| Crystal | System | Method | Remark | Migration barrier in the easiest direction minus the bulk's, plus the segregation energy [eV] |
|---|---|---|---|---|
| diffusion of the Ti self-interstitial along the coincidence interface of C54 TiSi2(001) with Ru(0001) | matched at 1:3 surface cells, rotated by 29.9°, Ru strained by 2% and 1.4%, with a the shortest axis and c the longest | r2SCAN | this method missed its lab check; an idealized interface; metastable, as the host can rebuild around the defect; the defect's lowest form includes an antisite, and might come apart; a path might leave an antisite behind | 0.46 |